Simulation summary

PBEsol gives SrGaAs (P3m1) a softest optical mode frequency at q = 0 (negative if unstable) of 120.4 cm⁻¹.

r2SCAN gives PbSi5C6 (P31m, No. 157) a softest optical mode frequency at q = 0 (negative if unstable) of 163.7 cm⁻¹, a mean κ_lat (T = 300 K) of 117.7 W/m-K, a κph(300 K) perpendicular to the c axis of 113.7 W/m-K, a c-axis phonon thermal conductivity κph at room temperature of 125.8 W/m-K and a lattice thermal conductivity (κxx + κyy + κzz)/3 at room temperature with one isotope per element of 123.2 W/m-K.